DFT results

Task: estimate the BEEF-vdW result for a Te(S) center (4-fold site) in zirconium sulfide Zr5S8 (#166) (1 in 32) (remark: doubtful: it includes the strain energy of another functional's geometry).
Answer: substitution energy 1.7 eV

Q: What does rev-vdW-DF2 give for Cd substituting for In (8-fold site) in La3Zn8In3 (C2/m) (1 in 6) (remark: doubtful: it includes the strain energy of another functional's geometry)?
A: The substitution energy is 0.1 eV.

Task: estimate the DFT-HSE06 result for a Mo(Nb) center in niobium germanide NbGe2 (#153) (1 in 9).
Answer: substitution energy 0.9 eV

Q: What does r2SCAN+SOC give for a Hf(Sc) center in rocksalt ScS (1 in 16)?
A: The substitution energy is 1.7 eV.

Task: estimate the DFT-r2SCAN result for a Bi(Nb) center (site 1 of 3) in Nb6CN5 (#187) (1 in 24).
Answer: substitution energy 6.7 eV

Q: What does MACE-MPA-0 (machine-learned potential) give for a Fe(Co) center in Sc-Co-Al compound ScCoAl5 (#123) (1 in 4)?
A: The substitution energy is 0.5 eV.

Q: What does DFT-HSE06 give for an Au(Rh) center in L12 Rh3V (1 in 24)?
A: The substitution energy is 1.1 eV.

Task: estimate the r2SCAN+SOC result for a Se(As) center in NaCl-type InAs (1 in 16).
Answer: substitution energy -1.2 eV

Task: estimate the DFT-PBEsol result for a Zn(Fe) center in Fe-Pt-Cu compound FePt6Cu (#123) (1 in 4).
Answer: substitution energy -0.5 eV

Task: estimate the N12 result for Au substituting for Fe (next to 8 Fe) in Fe3Ge (Fm-3m) (1 in 24) (remark: doubtful: it includes the strain energy of another functional's geometry).
Answer: substitution energy 1.7 eV

Q: What does DFT (LDA) give for a Ge(Tl) center in palladium thallium fluoride PdTl2F6 (#225) (1 in 8) (remark: doubtful: it includes the strain energy of another functional's geometry)?
A: The substitution energy is 0.7 eV.

Task: estimate the DFT-r2SCAN result for a Cl(Se) center (site 2 of 2) in ordered HgS0.75Se0.25 (#156) (1 in 6) (remark: doubtful).
Answer: substitution energy -0.4 eV

Q: What does DFT-r2SCAN give for a N(H) center in perovskite NiLiH3 (1 in 24) (remark: doubtful)?
A: The substitution energy is 1.9 eV.

Q: What does DFT-r2SCAN give for a Ge(Ga) center (site 1 of 2) in ordered FeGa0.5Al0.5 (#221) (1 in 8) (remark: doubtful: the run may have ended in a false, metastable or unconverged electronic or spin state)?
A: The substitution energy is 0.5 eV.

Task: estimate the MACE-MPA-0 (machine-learned potential) result for a P(O) center (site 2 of 2) in fergusonite NbLaO4 (#15) (1 in 16).
Answer: substitution energy 6.4 eV

Q: What does PET-OMAD-S (machine-learned potential) give for a Sc(Ta) center (site 2 of 2) in tantalum vanadium molybdenum carbide Ta4VMoC4 (#2) (1 in 12)?
A: The substitution energy is 0.0 eV.

Q: What does DFT-HSE06 give for a P(As) center (5-fold site) in Ni3PdTiZrHfAs4 (#1) (1 in 12) (remark: doubtful: it includes the strain energy of another functional's geometry)?
A: The substitution energy is -0.4 eV.

Q: What does BLYP give for Nb substituting for Pd in δ-Pd2Al3 (P-3m1) (1 in 18) (remark: doubtful: it includes the strain energy of another functional's geometry)?
A: The substitution energy is 3.0 eV.

Task: estimate the SOGGA11 result for a Zn(Cu) center (next to 12 Co, 3 Cu and 1 Nb) in Ti-Nb-Co-Cu compound TiNbCo8Cu2 (#8) (1 in 6) (remark: doubtful: it includes the strain energy of another functional's geometry).
Answer: substitution energy -0.5 eV

Q: What does DFT-PBEsol give for a Ga(Si) center in manganese aluminum silicide Mn2AlSi (#123) (1 in 8)?
A: The substitution energy is 1.0 eV.

Q: What does DFT-PBEsol give for an Au(Ta) center (site 1 of 3) in tantalum silicide Ta5Si3 (#69) (1 in 20)?
A: The substitution energy is 2.2 eV.

Q: What does DFT-HSE06 give for Ta substituting for Sr in rock-salt SrO (Fm-3m) (1 in 16) (remark: doubtful: it includes the strain energy of another functional's geometry)?
A: The substitution energy is 5.5 eV.

Q: What does vdW-DF2 give for an Al(Co) center in Ir-Co compound Ir3Co (#187) (1 in 9) (remark: doubtful: it includes the strain energy of another functional's geometry)?
A: The substitution energy is -1.6 eV.

Task: estimate the r2SCAN+D3(BJ) result for a Te(P) center (6-fold site) in cesium rubidium gold phosphide CsRbAuP (#38) (1 in 8) (remark: doubtful).
Answer: substitution energy 0.1 eV

Q: What does DFT-r2SCAN give for a Sb(Si) center in GaLiSi2O6 (#15) (1 in 8)?
A: The substitution energy is 7.0 eV.

Q: What does DFT-r2SCAN give for a Sb(Au) center in titanium gold hydride Ti3AuH3 (#223) (1 in 4)?
A: The substitution energy is 0.1 eV.

Task: estimate the DFT-r2SCAN result for a Hf(Bi) center in lithium tin bismuth selenide LiSn2BiSe4 (#10) (1 in 4).
Answer: substitution energy -2.2 eV

Q: What does r2SCAN+SOC give for a Mo(Zr) center (7-fold site) in Zr-In-Pb compound Zr5InPb3 (#193) (1 in 20) (remark: doubtful: it includes the strain energy of another functional's geometry)?
A: The substitution energy is 2.1 eV.

Task: estimate the DFT-PBEsol result for a Zn(Ag) center in silver gold sulfide AgAuS2 (#2) (1 in 9).
Answer: substitution energy -0.6 eV

Task: estimate the MS2 result for In substituting for Hg (site 1 of 3) in Hg5Zn2Te7 (F222) (1 in 10) (remark: doubtful: it includes the strain energy of another functional's geometry).
Answer: substitution energy 0.3 eV

Q: What does r2SCAN-L give for a Lu(Pd) center in palladium selenide PdSe2 (#61) (1 in 8) (remark: doubtful: it includes the strain energy of another functional's geometry)?
A: The substitution energy is -2.7 eV.

Task: estimate the DFT-r2SCAN result for B substituting for Al (site 3 of 4) in In3Al4P6As (Cm) (1 in 12).
Answer: substitution energy 2.3 eV